With LDA+SOC, we obtain for an ultrathin sheet of HfSTe (-1.2% in-plane biaxial strain) a mean density of states in a window of roughly ±0.2 eV centred on E_F of 0.296 states/eV per atom.
Calculations on MoTi3N2 (#44) with MS2 yield a mean density of states in a window of roughly ±0.2 eV centred on E_F of 0.680 states/eV per atom.
Calculations on Fe2PtNi (P2/m) with DFT-PBE yield a mean density of states in a window of roughly ±0.2 eV centred on E_F of 0.882 states/eV per atom, a ⟨v_F⟩ of 3.109 10⁵ m/s, a DOS spin polarization near E_F of -57.91 % and a largest on-site spin moment of 2.845 μ_B.
Calculations on RuBi2ScO6 (#146) with SCAN yield a mean density of states in a window of roughly ±0.2 eV centred on E_F of 0.399 states/eV per atom, a DOS spin polarization near E_F of -99.98 % and a largest on-site spin moment of 0.776 μ_B.
Calculations on PbSn (P3m1) (on the lattice of PbGe) with DFT-PBEsol yield a mean density of states in a window of roughly ±0.2 eV centred on E_F of 0.407 states/eV per atom.
Calculations on VTiZr2Si4 (#47) (at 2.5 GPa) with WC yield a mean density of states in a window of roughly ±0.2 eV centred on E_F of 0.536 states/eV per atom.
Calculations on NiCoIrSi6 (#107) (+3% (001) biaxial strain) with DFT-PBE yield a mean density of states in a window of roughly ±0.2 eV centred on E_F of 0.289 states/eV per atom, an E_strain of 10.66 meV/atom and a mean in-plane stress σ_∥ (positive = tensile) of 4.118 GPa.
Calculations on an ultrathin sheet of vanadium(IV) sulfide (uniaxial ε = -1.5% along the shortest lattice translation) with DFT-PBEsol yield a mean density of states in a window of roughly ±0.2 eV centred on E_F of 0.581 states/eV per atom, a DOS spin polarization near E_F of -7.64 %, a largest on-site spin moment of 0.659 μ_B, an E_strain of 2.221 meV/atom and a uniaxial stress as force per unit width (positive for tension) of -1.498 N/m.
With DFT-PBE, we obtain for Pt2LaGeSi (#25) (+4.5% (100) biaxial strain) a mean density of states in a window of roughly ±0.2 eV centred on E_F of 0.570 states/eV per atom, an E_strain of 45.79 meV/atom and a mean in-plane stress σ_∥ (positive = tensile) of 7.453 GPa.
Calculations on PdMn (Pm-3m) (at 10 GPa) with DFT-PBE yield a mean density of states in a window of roughly ±0.2 eV centred on E_F of 0.560 states/eV per atom, a ⟨v_F⟩ of 5.929 10⁵ m/s, a DOS spin polarization near E_F of -44.46 % and a largest on-site spin moment of 3.900 μ_B. In experiments on PdMn (CuAuI type, P4/mmm) at ambient pressure, the ordered moment is 4.4 μB (for Mn, 298 K, neutron diffraction).
Calculations on ZnCd2N2 (#139) with DFT-PBE yield a mean density of states in a window of roughly ±0.2 eV centred on E_F of 0.104 states/eV per atom.
With LDA (VWN), we obtain for Al2Ni (#225) a mean density of states in a window of roughly ±0.2 eV centred on E_F of 0.429 states/eV per atom and a ⟨v_F⟩ of 8.982 10⁵ m/s.
With DFT-PBEsol, we obtain for ordered Zr0.5Ti0.5Cu (#38) (-1.6% (100) biaxial strain) a mean density of states in a window of roughly ±0.2 eV centred on E_F of 1.228 states/eV per atom, a ⟨v_F⟩ of 1.832 10⁵ m/s, an E_strain of 5.380 meV/atom and a mean in-plane stress σ_∥ (positive = tensile) of -3.010 GPa.
Calculations on B2 HfCo with RPBE yield a mean density of states in a window of roughly ±0.2 eV centred on E_F of 0.663 states/eV per atom, a ⟨v_F⟩ of 4.093 10⁵ m/s, a DOS spin polarization near E_F of 24.24 % and a largest on-site spin moment of 1.020 μ_B.
With DFT-PBEsol, we obtain for Sn2CuAg5 (#6) (-1% axial strain in the [001] direction) a mean density of states in a window of roughly ±0.2 eV centred on E_F of 0.263 states/eV per atom.
With DFT-PBE, we obtain for W3Ni (Pm-3m) a mean density of states in a window of roughly ±0.2 eV centred on E_F of 0.800 states/eV per atom.
Calculations on B2 YZn (Pm-3m) (+2% biaxial strain in the (111) plane) with DFT (LDA) yield a mean density of states in a window of roughly ±0.2 eV centred on E_F of 1.159 states/eV per atom, a ⟨v_F⟩ of 2.829 10⁵ m/s, an E_strain of 7.211 meV/atom and a mean in-plane stress σ_∥ (positive = tensile) of 2.774 GPa.
Calculations on B2 AgMg (#221) (at 16 GPa) with SCAN yield a mean density of states in a window of roughly ±0.2 eV centred on E_F of 0.239 states/eV per atom and a ⟨v_F⟩ of 13.85 10⁵ m/s.
With PBE+SOC, we obtain for Ru2NbTi (#123) a mean density of states in a window of roughly ±0.2 eV centred on E_F of 0.751 states/eV per atom and a ⟨v_F⟩ of 3.494 10⁵ m/s.
With DFT (LDA), we obtain for Nb4SiCN2 (C2/m) (+1.5% biaxial strain in the (001) plane) a mean density of states in a window of roughly ±0.2 eV centred on E_F of 0.370 states/eV per atom, an E_strain of 7.053 meV/atom and a mean in-plane stress σ_∥ (positive = tensile) of 5.676 GPa.
With DFT-PBE, we obtain for In2Ag2Si (#8) (at 16 GPa) a mean density of states in a window of roughly ±0.2 eV centred on E_F of 0.324 states/eV per atom.
With DFT-r2SCAN, we obtain for SbNbTe4 (#187) (+2.4% strain along [1-100], no Poisson relaxation) a mean density of states in a window of roughly ±0.2 eV centred on E_F of 0.813 states/eV per atom.
With SCAN, we obtain for ordered Ta0.5Nb0.5Ru3 (#123) (+0.75% axial strain in the [100] direction) a mean density of states in a window of roughly ±0.2 eV centred on E_F of 1.112 states/eV per atom.
Calculations on Cu3AsP2Cl2 (#42) (at 4.5 GPa) with PBE+U yield a mean density of states in a window of roughly ±0.2 eV centred on E_F of 0.274 states/eV per atom.
With DFT-PBEsol, we obtain for K2MnCoF6 (P4/mmm) (+0.8% uniaxial strain along [100]) (remark: not the ground state) a mean density of states in a window of roughly ±0.2 eV centred on E_F of 0.548 states/eV per atom, a DOS spin polarization near E_F of -71.58 %, a largest on-site spin moment of 3.979 μ_B, an E_strain of 0.248 meV/atom and a stress along the uniaxial loading direction (positive for tension) of 0.635 GPa.
Calculations on TaNbN2 (P-6m2) (+1% uniaxial strain along [0001]) with WC yield a mean density of states in a window of roughly ±0.2 eV centred on E_F of 0.062 states/eV per atom.
Calculations on PtRh (#166) (sheared by +2.4% between the [1-100] and [11-20] axes) with DFT-PBEsol yield a mean density of states in a window of roughly ±0.2 eV centred on E_F of 1.674 states/eV per atom, a ⟨v_F⟩ of 4.349 10⁵ m/s, an E_strain of 2.788 meV/atom and a shearing stress (τ) of 2.670 GPa.
With r2SCAN+rVV10, we obtain for ReWS3Te (#156) a mean density of states in a window of roughly ±0.2 eV centred on E_F of 0.292 states/eV per atom, a DOS spin polarization near E_F of 53.41 % and a largest on-site spin moment of 0.690 μ_B.
With DFT (LDA), we obtain for lanthanum hexaboride (#221) (at 8 GPa) a mean density of states in a window of roughly ±0.2 eV centred on E_F of 0.127 states/eV per atom.
Calculations on SnInAg7Au (#6) (+0.8% axial strain in the [001] direction) with optB88-vdW yield a mean density of states in a window of roughly ±0.2 eV centred on E_F of 0.309 states/eV per atom.
With DFT (LDA), we obtain for Pt2Mo-type VNi2 (Immm) (-1.5% biaxial strain in the (100) plane, other dimensions held) (remark: doubtful: the average over energy may be far from the value at the Fermi level itself, and can even change the other way) a mean density of states in a window of roughly ±0.2 eV centred on E_F of 0.803 states/eV per atom.
Calculations on PbSiGe2 (#156) (in the SnSiGe2 lattice) with optB88-vdW yield a mean density of states in a window of roughly ±0.2 eV centred on E_F of 0.175 states/eV per atom.